Simulation summary

trigonal SrMgPt<sub>2</sub>Si<sub>2</sub> (space group P-3m1, no. 164); r2SCAN+D3(BJ)-ATM+SOC; D(E) averaged from about 0.2 eV below to about 0.2 eV above E<sub>F</sub>: 0.364 states/eV per atom
rhombohedral Au<sub>4</sub>GeP<sub>10</sub> (space group R3m, no. 160), neutral missing Au atom (4-fold site), 30-atom supercell; r²SCAN; D(E) averaged from about 0.4 eV below to about 0.4 eV above E<sub>F</sub>: 0.180 states/eV per atom
ScTi7Mo2Al6 (space group C2); HSE; enthalpy of mixing ΔH<sub>mix</sub> from the I4/mmm end members Sc<sub>4</sub>MoAl<sub>3</sub> and Ti<sub>4</sub>MoAl<sub>3</sub>: -1.385 meV atom⁻¹
cubic IrRhZnAl (space group F-43m, no. 216); GGA-PBEsol; D(E) averaged from about 0.2 eV below to about 0.2 eV above E<sub>F</sub>: 0.257 states/eV per atom; Fermi velocity averaged over the Fermi surface: 8.880 10⁵ m/s; G<sub>H</sub>: 113.6 GPa; VRH-averaged elastic modulus E: 292.2 GPa; elastic stiffness constant C<sub>11</sub>: 350.7 GPa; elastic stiffness constant C<sub>12</sub>: 166.2 GPa
tetragonal ScRh<sub>2</sub>NiB (space group P4/mmm, no. 123), Ru substituting for Rh, substituted fraction x = 1/12; GGA-PBEsol; energy of substitution: 0.83 eV
2H-SiC (space group P63mc), Pd substituting for Si, 1 in 24; GGA-PBEsol; total magnetization of the cell: 2 Bohr magnetons; maximum local spin moment: 0.412 Bohr magnetons
In7FeSe8 (space group Pm), middle pair; r2SCAN+D3(BJ); total magnetization of the cell: 8 Bohr magnetons; maximum local spin moment: 3.461 Bohr magnetons
hexagonal LaCoZn(10-10) slab (space group P-62m, no. 189), 6.1-Å-thick slab; HSE (remark: doubtful: it includes the strain energy of another functional's geometry); γ<sub>surf</sub>: 1.07 J/m^2